| Crystal | Symmetry | Theory | Volume [Å³ per atom] |
|---|---|---|---|
| K1 Nb1 S3 | Cmcm, #63 | r²SCAN+rVV10 | 26.1 |
| Au2 In1 Sn3 | Pn-3m, #224 | r²SCAN | 24.9 |